{"formula": "MgGa2Te4", "sg": "P-42m", "xc": "r2SCAN+rVV10", "density [g/cm³]": 5.03, "cohesive energy [eV/atom]": 3.11}